First-principles data

compound & space group & functional & atomic volume [Å³/atom] \\
\hline
LiInTeS & I212121 & r2SCAN+rVV10 & 27.1 \\